decomposition of adsorbed CNH$_2$ to adsorbed NH$_2$ and adsorbed atomic carbon on Si-terminated Mo$_3$Si(110) by harmonic transition-state theory on RPBE//rev-vdW-DF2 -> log10 of the rate constant of the forward reaction in s⁻¹ at 200 °C 2.2, log10 of the rate constant of the forward reaction in s⁻¹ at 300 °C 4.2, log10 of the rate constant of the forward reaction in s⁻¹ at 400 °C 5.6, log10(k$_{rev}$/s⁻¹) at 300 °C, per site at unit coverages 4.3
pristine m-HfO$_2$(001), ordered monolayer of the phosphonic acid C6H7O3P (R-PO(OH)2 → RPO3H* + H*, R = phenyl, H* on a surface anion), 2.53 molecules per nm², 2 per cell by optB88-vdW on rev-vdW-DF2 geometries (remark: not checked against measurements; protons moved, so the layer isn't quite the equation's product; includes a rearrangement of the surface) -> ΔE$_{rxn}$ per molecule (vs uncoated surface + gas, negative if favourable) -4.23 eV
Ta$_3$Be$_2$ (P4/mbm), r2SCAN structure by HSE06 + Boltzmann transport with a constant relaxation time (remark: the same calculation in r2SCAN missed its lab check on Hall coefficients for a constant mean free path) -> ordinary R$_H$ at 295 K (H ∥ a, low-field limit, negative if electron-like) 0.308 ×10⁻¹⁰ m³/C, normal Hall coefficient at 295 K in a weak magnetic field parallel to c (negative for n-type conduction) 1.85 ×10⁻¹⁰ m³/C, orientationally averaged weak-field ordinary Hall coefficient at 295 K 0.823 ×10⁻¹⁰ m³/C
an α-In2Se3-type monolayer of In2S3, in a form with sixfold metals and the middle anion moved towards a lower metal, on its own relaxed lattice by r2SCAN+rVV10 (remark: not checked against measurements) -> energy measured from that of the polar configuration -49.83 meV per 5-atom cell
gas-phase reaction InMe2(NEt2) → InHMe2 + EtN=CHMe by r2SCAN-D4//PBE0-D3(BJ) (remark: not checked against measurements) -> reaction enthalpy ΔH$_r$ at T = 298 K 91.0 kJ/mol
H$_2$S adsorbed on fluorinated bixbyite In$_2$O$_3$(111) with 3.4 bridging F per nm², coverage 0.56 per nm², reacted: split into SH (on In) and H (on O), 1 S-H bond opened by r2SCAN+rVV10 (remark: not checked against measurements; other products may be lower) -> reaction energy for chemisorption from the gas, with reaction at the surface (negative = exothermic) -1.08 eV
the aqueous cleavage of the Ge-Ge bond of GeH2(OH)-GeH3 (a cluster model of germanium) by HF, 3 further explicit waters, etchant at 1 mol/L, associative path by ωB97M-V/SMD//B3LYP-D4 (remark: this method missed its lab check; in ωB97M-V/SMD it lies below a neighboring minimum, so is no barrier from that side) -> free energy at 25 °C of the third activated complex (2 hydrogen transfers) with the separated reactants taken as zero 134.8 kJ/mol
amorphous SiO$_2$ with 4.1 OH/nm², reaction O-H* + MoCl5 → O-MoCl4* + HCl at a full inhibitor layer of methanesulfonic acid (bound by MeSO3H + OH* → CH3SO3* + H2O; 3.4 per nm²), 1.45 nm² cell, gas at 10 Pa by transition-state theory on HSE06-D3(BJ)//r2SCAN+rVV10 (remark: not checked against measurements; a higher saddle may lie on the way; one patch of a glass that a learned potential made; the slab has a lower form; with estimated vibrations) -> log10(net TOF / s⁻¹) at 250 °C, without competing reactions -20.4, log10(net TOF / s⁻¹) at 400 °C, without competing reactions -16.0, log10(net TOF / s⁻¹) at 550 °C, without competing reactions -13.1
H-terminated Si(100)-(2×1) (one H per dimer atom), O atom (in C8H11O2Si; bonded to C and Si; one of 2 alike) of the adsorbed product of the step Si-H* + SiPh(OMe)3 → Si-SiPh(OMe)2* + MeOH, coverage 0.85 per nm² by HSE06 ΔSCF on r2SCAN+rVV10 geometries (remark: not checked against measurements; the product may have lower forms) -> core-level O 1s binding-energy shift (relative to O bonded to C and Si in gaseous SiPh(OMe)3) -1.07 eV
pristine Ru(0001) surface, reaction TiCl2* → TiCl* + Cl* (further dissociation; following TiCl4 → TiCl3* + Cl* and then TiCl3* → TiCl2* + Cl*; the grafted Ti is bonded to four Ru of the surface), 1.01 nm² cell by r2SCAN+rVV10 (remark: not checked against measurements) -> energy barrier 0.73 eV, reverse activation barrier E$_a$(rev) 0.02 eV
hydroxylated alpha-phase Al$_2$O$_3$ (0001) with 15.3 × 10¹⁴ bridging OH groups per cm², Ti atom (bonded to 4 Br, and to 3 O of the surface) of intact adsorbed TiBr4, coverage 0.73 per nm² by r2SCAN ΔSCF on r2SCAN+rVV10 geometries (remark: its lab check passed, but had no case like this; its calibration, in a metal, may not carry over; less sure, as electrons probably drifted into a level that the hole pulls down; less sure for a transition metal in a compound) -> Ti 2p3/2 XPS binding energy referred to the vacuum level of the surface before adsorption and calibrated to a single measured peak 461.86 eV
HZO (Pc), Cr on the Hf site (CrHf), an ordered alloy, in its lowest form at each charge by DD-r2SCAN (remark: not checked against measurements) -> relaxation volume ΔV$_{rel}$ of the -1 charge state, Fermi energy at the valence band edge -1.0 Å3, relaxation volume in charge state -1 with the Fermi level at the conduction band minimum -3.2 Å3
a-In–Ga–Zn–O with cation ratio In:Ga:Zn = 1:2:1, O atom (bonded to 1 In, 1 Ga and 1 Zn; to 1 In, 1 Ga and 2 Zn without the defect; 3.61 Å from the defect) at an O vacancy holding one H (charge -1; as H on metal; the missing O was bonded to 1 In, 1 Ga and 1 Zn; nearest metals In at 2.0 Å, Zn at 2.1 Å, Ga at 2.6 Å, Ga at 3.2 Å and Zn at 3.5 Å) by HSE06 on r2SCAN geometries (remark: such values missed their lab check; a learned potential made the glass; metals trap two of the electrons, and in HSE06 such forms are almost never as stable as charge +1; includes a lasting rearrangement of the glass) -> ¹⁷O quadrupole coupling C_Q (eQV_zz/h) 2.62 MHz
rutile SnO2 (P42/mnm), Co on Sn's site, with the pure elements as reservoirs by rev-vdW-DF2 with HSE06 band edges (remark: not checked against measurements) -> defect formation energy at mid-gap 3.09 eV, favoured charge state with the Fermi energy at the middle of the band gap 0.00 e
water-solvated [ScF$_3$(H$_2$O)$_3$] complex, octahedral, singlet by B3LYP-D4/C-PCM with no outer waters -> harmonic wavenumber of the highest-frequency mode 3835 cm-1
NH$_3$-covered Hf/N-terminated HfN(100), 1.03 nm² cell by RPBE//rev-vdW-DF2 (remark: not checked against measurements; the program warned about an electronic state) -> integral adsorption energy per adsorbate at 1.0 nm⁻² (negative if bound) -0.59 eV, integral adsorption energy per adsorbate at 1.9 nm⁻² (negative if bound) -0.59 eV, integral adsorption energy per adsorbate at 2.9 nm⁻² (negative if bound) -0.57 eV, integral adsorption energy per adsorbate at 3.9 nm⁻² (negative if bound) -0.58 eV, integral adsorption energy per adsorbate at 4.9 nm⁻² (negative if bound) -0.58 eV, integral adsorption energy per adsorbate at 5.8 nm⁻² (negative if bound) -0.52 eV